Simulation summary

Q: What does one-shot HSE06 on r2SCAN+rVV10 orbitals and geometries give for a free-standing (112) slab of tetragonal (P42/nmc) HfO2 with 8 cation layers (indexed on a 3.6 × 3.6 × 5.2 Å cell, with 2 H2O taken up on each face per 36 Å² cell) (remark: not checked against measurements; it may have no barrier to the lower form; sensitive to the arrangement of H; only metastable; the k-mesh can miss a band edge)?
A: The mean ionization potential (IP) of the top and bottom surfaces is 7.70 eV, the mean electron affinity of the two faces is 1.12 eV and the theoretical energy band gap (counting any surface states) is 6.58 eV.

Task: estimate the one-shot HSE06 on r2SCAN+rVV10 orbitals and geometries result for a free-standing (101) slab of tetragonal (P42/nmc) Hf0.5Zr0.5O2 with 6 cation layers (indexed on a 3.6 × 3.6 × 5.2 Å cell, Hf and Zr in alternate planes, bare, doped with 1 La for Hf and 1 F for O per 45 Å² cell, dopants in the outermost cation layer) (remark: not checked against measurements; the doped film is only metastable; the k-mesh can miss a band edge).
Answer: IP (surface near the dopants) 7.42 eV, ionisation potential of the surface furthest from the dopants 7.89 eV, E_vac − E_CBM at the surface near the dopants 1.81 eV, electron affinity of the far surface 2.28 eV and theoretical energy band gap (counting any surface states) 5.61 eV

Q: What does one-shot HSE06 on r2SCAN+rVV10 orbitals and geometries give for a free-standing (101) slab of tetragonal (P42/nmc) ZrO2 with 6 cation layers (indexed on a 3.6 × 3.6 × 5.2 Å cell, bare, doped with 1 Zn for Zr and 1 O vacancy per 45 Å² cell, dopants in the outermost cation layer) (remark: not checked against measurements; the doped film is only metastable; the k-mesh can miss a band edge)?
A: The IP (surface near the dopants) is 7.30 eV, the ionisation potential of the surface furthest from the dopants is 7.30 eV, the E_vac − E_CBM at the surface near the dopants is 2.38 eV, the electron affinity of the far surface is 2.38 eV and the theoretical energy band gap (counting any surface states) is 4.92 eV.

Task: estimate the one-shot HSE06 on r2SCAN+rVV10 orbitals and geometries result for a vacuum-separated ZrO2 (001) slab containing 6 cation layers and constructed from the monoclinic structure (space group P21/c) (2×1 cell, bare, doped with 1 Si for Zr per 54 Å² cell, dopants in the middle layers) (remark: not checked against measurements; the doped film is only metastable; the k-mesh can miss a band edge).
Answer: mean ionization potential (IP) of the top and bottom surfaces 8.89 eV, mean electron affinity of the two faces 3.38 eV and theoretical energy band gap (counting any surface states) 5.51 eV

Q: What does one-shot HSE06 on r2SCAN+rVV10 orbitals and geometries give for a free-standing (101) slab of tetragonal (P42/nmc) ZrO2 with 6 cation layers (indexed on a 3.6 × 3.6 × 5.2 Å cell, bare, doped with 1 Y for Zr and 1 interstitial H per 45 Å² cell, dopants in the outermost cation layer) (remark: not checked against measurements; the k-mesh can miss a band edge)?
A: The IP (surface near the dopants) is 6.62 eV, the ionisation potential of the surface furthest from the dopants is 7.89 eV, the E_vac − E_CBM at the surface near the dopants is 1.16 eV, the electron affinity of the far surface is 2.43 eV and the theoretical energy band gap (counting any surface states) is 5.46 eV.

Task: estimate the r2SCAN+rVV10 result for a free-standing La2O3 (0001) thin film of 6 cation layers (hexagonal, P-3m1) (indexed on a 3.9 × 3.9 × 6.1 Å cell, 2×2 cell, bare, doped with 1 Sc for La per 53 Å² cell, dopants in the outermost cation layer) (remark: not checked against measurements; includes a lasting rearrangement of the host; the k-mesh can miss a band edge).
Answer: IP (surface near the dopants) 4.12 eV, ionisation potential of the surface furthest from the dopants 5.74 eV, E_vac − E_CBM at the surface near the dopants 1.69 eV, electron affinity of the far surface 3.31 eV and theoretical energy band gap (counting any surface states) 2.43 eV

Task: estimate the one-shot HSE06 on r2SCAN+rVV10 orbitals and geometries result for an unsupported 6-cation-layer (101) slab cleaved from ferroelectric o-ZrO2 (Pca21) (polar axis c, with 3 H2O taken up on each face and 1 × (H⁺ taken off on the positive face and H⁺ added on the negative face) per 37 Å² cell) (remark: not checked against measurements; sensitive to the arrangement of H; the k-mesh can miss a band edge).
Answer: ionization energy at the positive polar face 6.30 eV, χ (P⁺ surface) 0.88 eV and EA of the negatively polarized surface 1.21 eV

Q: What does one-shot HSE06 on r2SCAN+rVV10 orbitals and geometries give for an unsupported 8-cation-layer (011) slab cleaved from ferroelectric o-Hf0.5Zr0.5O2 (Pca21) (polar axis c, Hf and Zr in alternate planes, with 1 × (O added as a peroxide) on each face per 37 Å² cell, faces named by its polarization as cut) (remark: not checked against measurements; the film left that phase as it relaxed, and what it became depends on the search; the k-mesh can miss a band edge)?
A: The ionization energy at the positive polar face is 7.32 eV, the VBM depth below the vacuum level of the negative polar face is 7.32 eV, the χ (P⁺ surface) is 1.76 eV, the EA of the negatively polarized surface is 1.75 eV and the theoretical energy band gap (counting any surface states) is 5.57 eV.

Task: estimate the one-shot HSE06 on r2SCAN+rVV10 orbitals and geometries result for a free-standing (-111) film of 6 cation layers cut from monoclinic (P21/c) Hf0.5Zr0.5O2 (Hf and Zr in alternate planes, with 2 H2O taken up on each face, doped with 1 Ge for Hf per 44 Å² cell, dopants in the second cation layer at the face with the higher vacuum level before doping) (remark: not checked against measurements; sensitive to the arrangement of H; the k-mesh can miss a band edge).
Answer: ionisation energy at the face with the higher vacuum level before doping 7.29 eV, surface ionization energy, face with the lower undoped-film vacuum level 7.23 eV, electron affinity at the face with the higher vacuum level before doping 2.09 eV, electron affinity at the face with the lower vacuum level before doping 2.03 eV and theoretical energy band gap (counting any surface states) 5.19 eV

Task: estimate the one-shot HSE06 on r2SCAN+rVV10 orbitals and geometries result for an isolated ZnO(11-20) slab of 10 cation planes built from the P6_3mc wurtzite phase (with 1 × (O replaced by 2 Cl) on each face per 29 Å² cell) (remark: this method missed its lab check; the k-mesh can miss a band edge).
Answer: ionization energy (IE) from the bulk VBM to the mean vacuum level of the two faces 7.59 eV

Q: What does r2SCAN+rVV10 give for a vacuum-separated ZrO2 (111) slab containing 6 cation layers and constructed from the monoclinic structure (space group P21/c) (bare, doped with 2 Gd for Zr and 1 O vacancy per 49 Å² cell, dopants in the second cation layer) (remark: not checked against measurements; the k-mesh can miss a band edge; 4f levels left out)?
A: The IP (surface near the dopants) is 6.38 eV, the ionisation potential of the surface furthest from the dopants is 7.11 eV, the E_vac − E_CBM at the surface near the dopants is 2.59 eV, the electron affinity of the far surface is 3.32 eV and the theoretical energy band gap (counting any surface states) is 3.79 eV.

Task: estimate the r2SCAN+rVV10 result for a substrate-free ultrathin film of anatase-type TiO2 (parent space group I41/amd, (100) orientation, 8 cation layers) (2×1 cell, with 3 × (O added as a peroxide) on each face per 72 Å² cell) (remark: not checked against measurements; the k-mesh can miss a band edge).
Answer: mean ionization potential (IP) of the top and bottom surfaces 6.71 eV, mean electron affinity of the two faces 4.81 eV and theoretical energy band gap (counting any surface states) 1.90 eV